First-principles data

We ran r²SCAN on Hf3NSb (Pm-3m, no. 221) and found that its ΔEf is -0.73 eV per atom.
We ran r²SCAN on Au2HgGeS4 (Pmn21) and found that its ΔEf is -0.16 eV per atom.
We ran TM on Br5CuLi4 (R3m, no. 160) (remark: doubtful: it includes the strain energy of another functional's geometry) and found that its ΔEf is -1.41 eV per atom.
When C2Hf2MoN (Imm2, no. 44) is calculated with HSE, the ΔEf is -0.89 eV per atom.
We ran SevenNet-0 (machine-learned potential) on MgNiPtTi (F-43m, no. 216) and found that its ΔEf is -0.69 eV per atom.
We ran PET-OMAD-S (machine-learned potential) on NaLi2LaBi2 (P-3m1) and found that its ΔEf is -0.71 eV per atom.
When RbSScSe (R3m, no. 160) is calculated with HSE, the ΔEf is -1.85 eV per atom.
When PdPtSi (F-43m, no. 216) is calculated with PET-OMAD-S (machine-learned potential), the ΔEf is -0.75 eV per atom.
We ran PET-MAD-S 1.6 (machine-learned potential) on In4SSe (P-3m1, no. 164) (remark: doubtful: it includes the strain energy of another functional's geometry) and found that its ΔEf is -0.39 eV per atom.
When Co2NiTi (I-4m2, no. 119) is calculated with GGA-PBEsol, the ΔEf is -0.29 eV per atom.
We ran SevenNet-l3i5 (machine-learned potential) on Sr2SnS3 (C2/c) and found that its ΔEf is -1.55 eV per atom.
When GaSiSbN4 (R3) is calculated with MS2 (remark: doubtful: it includes the strain energy of another functional's geometry), the ΔEf is 0.08 eV per atom.